{"compound": "tantalum (Ta)", "space_group": "Im-3m, no. 229", "system": "freestanding 0.7-nm-thick (110)-oriented thin film, 3 atomic layers thick, top surface covered by an ordered nitrogen overlayer at 6.5 atoms nm⁻²", "method": "PBEsol + non-self-consistent spin-orbit coupling on rescaled r²SCAN geometries", "density of states at the Fermi level (per atom of the conductor) [states/(eV atom)]": 1.13}
{"compound": "amorphous In-Ga-Zn oxide (In:Ga:Zn = 1:1:2)", "system": "Zn atom (bonded to 4 O; 2.34 Å from the defect) at interstitial H (charge -1; as a hydroxyl; nearest metals Zn at 2.3 Å, Zn at 2.3 Å, Ga at 2.5 Å, Ga at 2.8 Å and In at 3.0 Å)", "method": "HSE06 on r²SCAN geometries", "remark": "such values missed their lab check; a learned potential made the glass; metals trap two of the electrons, and in HSE06 such forms are almost never as stable as charge +1", "quadrupole coupling C_Q of ⁶⁷Zn [MHz]": 28.1}
{"compound": "clean (110) surface of tungsten", "system": "reaction Mo(cht)(CO)3 → Mo(cht)(CO)2* + CO* (Mo(cht)(CO)3 = tricarbonyl(cycloheptatriene)molybdenum), supercell area of 1.13 nm²", "method": "optB88-vdW//r²SCAN+rVV10", "remark": "r2SCAN+rVV10 missed its lab check on barriers; the adsorbed molecule has a nearly broken bond", "activation barrier (from the adsorbed state) [eV]": 0.50}
{"compound": "α-alumina", "space_group": "R-3c, no. 167", "system": "defect pair of the Al vacancy and a substitutional C impurity at the Al site, charge +1, spin 3/2, about C1 symmetry, nucleus: O with 3 Al at 1.87 to 1.98 Å, with the most spin", "method": "r²SCAN on HSE06 geometries", "remark": "a state with opposed spins is lower; the ground state is unsure", "quadrupole coupling eQVzz/h of ¹⁷O [MHz]": -10.9, "net spin on the atom (in its Voronoi cell) [electrons]": 0.698}
{"compound": "gaseous GaH(AsH3)⁻", "system": "doublet, anion of: (arsine)hydridogallium", "method": "ωB97X-D3(BJ)", "zero-point energy [eV]": 0.727, "lowest harmonic wavenumber [cm-1]": 120, "highest harmonic wavenumber [cm-1]": 2216}
{"compound": "Ge in place of one Ti atom 1.3 Å below the Al-terminated γ-TiAl(110) surface", "system": "indices of the four-atom cell", "method": "BEEF-vdW on rescaled rev-vdW-DF2 geometries", "remark": "the same calculation in rev-vdW-DF2 missed its lab check on pure metals", "substitution energy (Ge taken from solid Ge, Ti returned to solid Ti) [eV]": -0.13, "segregation energy (from the like site 4.2 Å deep, negative if this site is favored) [eV]": -0.36}
{"compound": "polar orthorhombic (Pca21) ZrO2 with Gd on 3.12% of the cation sites, Ga on 3.12% of the cation sites and compensating vacancies on 1.56% of the O sites", "system": "stress-free, one quasi-random Zr30GdGaO63 cell, single domain, axis 1 the long one and 3 along the polarization as counted from fluorite", "method": "HSE06 hybrid DFT", "remark": "not checked against measurements", "piezoelectric constant e33 [C/m²]": -1.04, "piezoelectric constant e31 [C/m²]": -1.48, "piezoelectric constant e32 [C/m²]": -1.53, "piezoelectric constant e15 [C/m²]": -0.17, "piezoelectric constant e24 [C/m²]": 0.74}
{"compound": "rock salt-type AlN:Lu (4.17% of cations)", "system": "no applied stress, one SQS realization with cell contents Al46Lu2N48", "method": "r²SCAN+rVV10", "remark": "not checked against measurements", "lattice constant a [Å]": 4.075}